HSE06 on r2SCAN geometries predicts that tungsten-doped R3m InGaZnO<sub>4</sub> with a dopant concentration of 1.4×10²¹ cm⁻³ (11.1% of the zinc sites) (crystal with Ga and Zn in separate layers, periodic array of neutral dopants, at the undoped r2SCAN lattice, site symmetry m, no spin-orbit coupling) (remark: not checked against measurements) has a mean energy of the majority-spin W d level in the conduction band (above the valence band edge) of 5.96 eV, a bottom of the majority-spin W d level in the conduction band (above the valence band edge) of 5.85 eV, a top of the majority-spin W d level in the conduction band (above the valence band edge) of 6.00 eV, a filling of the majority-spin W d level in the conduction band of 0.0 % and a share on W of the majority-spin W d level in the conduction band of 60 %.